| Compound | Space group | System | Theory | Result |
|---|---|---|---|---|
| Nb16N | P4/mmm | spin-unpolarized | r2SCAN | volume 17.4 Å³ per atom |
| La2C2Te | C2/c | - | r²SCAN+rVV10 | density 6.02 g/cm³; energy above competing phases 17 meV/atom; cohesive energy 6.27 eV/atom; states at Fermi level 0.18 per eV per atom |